formula & symmetry & case & functional & remark & result \\
\hline
ZrSiO$_{4}$ & I4$_{1}$/amd & ($\mathrm{P_{Si}}$–$\mathrm{H_{i}}$) defect complex, charge -1, spin 1/2, about C1 symmetry, nucleus: H with 1 P at 1.38 Å, part of the defect, 5.06 Å from the atom with the most spin & PBEsol on HSE06 geometries & this charge is never the stable one & ¹H Fermi contact coupling 1.40 MHz; electron–nuclear dipolar coupling A$_{dip}$ of ¹H (A∥ = A$_{iso}$ + 2A_dip) 0.59 MHz; N↑ − N↓ in the atom's Voronoi cell 0.004 electrons \\
amorphous In-Zn mixed oxide with a molar In-to-Zn ratio of 1:3 & - & O atom (bonded to 1 In and 3 Zn; to 1 In and 4 Zn without the defect; 1.76 Å from the defect) at interstitial H (charge -1; as a hydroxyl; nearest metals Zn at 2.3 Å, Zn at 2.4 Å, Zn at 2.5 Å, Zn at 2.5 Å and Zn at 2.5 Å) & r2SCAN & such values missed their lab check; a learned potential made the glass; it may ionize in a larger cell; metals trap two of the electrons, and in HSE06 such forms are almost never as stable as charge +1 & C_Q(¹⁷O) 3.23 MHz; EFG asymmetry parameter η 0.20 \\